ordered Cd0.5Zn0.5Se0.5Te0.5 (R3m, #160)
functional: GGA-PBE
unit-cell parameter a: 4.377 Å
cell parameter along the c axis: 21.40 Å

Hf2TiC3 (P-3m1, #164), neutral vacant carbon site (Va_C) (next to 6 Hf), supercell of 24 atoms
functional: GGA-PBE
mean density of states in a window of roughly ±0.4 eV centred on EF: 0.215 states/eV per atom

ordered Ba0.5Sr0.5Hf0.75Zr0.25O3 (P4mm, #99)
functional: GGA-PBEsol
remark: doubtful: the cell and its end members may not have kept one structure
mixing energy relative to BaSrHf2O6 and BaSrZr2O6 in the P4/mmm structure: 0.188 meV atom⁻¹

YAlN2 (R-3m, #166), (11-20) facet, 4.8 Å slab
functional: LDA
ionization energy: 3.5 eV

ordered Hf0.25Zr0.75Se1.75S0.25 (C2, #5)
functional: r²SCAN
volumetric mass density: 5.432 g cm⁻³
mean nearest-neighbour distance: 2.607 Å
unit-cell parameter a: 7.398 Å
cell parameter along the b axis: 11.56 Å
cell parameter along the c axis: 7.418 Å
angle between the a and c axes of the conventional cell: 90.76 degrees

ordered W0.5Mo0.5Te2 (C2/m, #12), sheet, 2-layer slab
functional: HSE06@PBE
theoretical bandgap: 1.5 eV

HfZrTiSiO8 (I-4m2, #119)
functional: MACE-MPA-0+D3(BJ) (machine-learned potential)
formation energy: -3.4 eV/atom

Pb3SSeTe (P3m1, #156), antimony-for-tellurium substitution (Sb_Te), on 1 of 4 sublattice sites
functional: rev-vdW-DF2
remark: doubtful
ΔE_sub: 1.5 eV

monoclinic CsH2PO4 (P2_1/m, #11), neutral vacant oxygen site (Va_O) (5-fold site), supercell of 32 atoms
functional: HSE06
remark: doubtful: the cell's symmetry or starting geometry may have kept it from a lower structure
theoretical widest gap in the density of states around EF: 6.491 eV
theoretical E_gap (HOMO-LUMO): 6.491 eV

AgAl3, (010) film, film thickness ~12 Å, {110}-oriented with respect to the parent cubic axes, Ni in place of the outermost Ag
functional: GGA-PBE
mean nearest-neighbour distance: 2.604 Å
height difference Δz between the highest and lowest atoms: 9.646 Å
distance from a substituted site to the nearest host atom in the film: 2.308 Å

In2Ga5As7 (P1, #1), neutral vacant gallium site (Va_Ga) (site 3 of 5), supercell size: 28 atoms, reference: pure elements
functional: PBEsol+D3(BJ)
remark: doubtful: it includes the strain energy of another functional's geometry
energy of formation: 3.7 eV

NiCu6 (C2/m, #12), (100) facet, 4.1 Å slab
functional: MACE-MPA-0 (machine-learned potential)
γ_surf: 1.5 J/m²

chalcopyrite CdGeP2 (I-42d, #122), (110) facet, 8.1 Å slab
functional: HSE06@PBE
theoretical bandgap: 1.6 eV
measured: bulk CdGeP2 (chalcopyrite, I-42d): band gap 1.72 eV (298 K, direct)

Au (Fm-3m, #225), (111) facet, 11.8 Å slab
functional: GGA-PBEsol
mean nearest-neighbour distance: 2.872 Å
slab thickness between the outermost nuclei: 9.383 Å
minimum nearest-neighbour distance: 2.865 Å

orthorhombic tridymite (SiO2) (C222_1, #20), (110) facet, 13.1 Å slab
functional: HSE06@PBE
EA: 4.3 eV
measured: SiO2 (amorphous): electron affinity 0.9 eV (298 K)

NbWS4 (Cm, #8), sheet, number of layers: 1
functional: rev-vdW-DF2
formation energy: -1.0 eV/atom

CsCl-type NiGa, neutral vacant nickel site (Va_Ni), 32-atom simulation cell, Ga-rich chemical potentials
functional: PET-MAD-S 1.6 (machine-learned potential)
energy of formation: -0.5 eV

LaIrGe (I4_1md, #109), lead-for-iridium substitution (Pb_Ir), on 1 of 10 sublattice sites
functional: r²SCAN
mean density of states in a window of roughly ±0.4 eV centred on EF: 0.649 states/eV per atom

NiAs-type SnCu (P63/mmc), (10-10) surface, 7.1 Å film
functional: GGA-PBEsol
mean nearest-neighbour distance: 2.538 Å
slab thickness between the outermost nuclei: 5.367 Å
minimum nearest-neighbour distance: 2.477 Å

L12 Zr3Al, (111) facet, 7.6 Å slab
functional: GGA-PBEsol
work function φ: 4.1 eV

BiSb3Se3Te3 (Cm, #8), sheet, number of layers: 1
functional: PBE+D3
remark: doubtful
ionization energy: 5.7 eV

ordered Sn0.375Si0.625 (Amm2, #38)
functional: LDA
formation energy: 0.1 eV/atom

ScInAlN3 (P3m1, #156), (11-20) facet, 7.8 Å slab
functional: GGA-PBEsol
ionization energy: 4.1 eV

clinoenstatite-type MgGeO3, (001) facet, 5.1 Å slab
functional: PW91
remark: doubtful: it includes the strain energy of another functional's geometry
γ_surf: 1.2 J/m²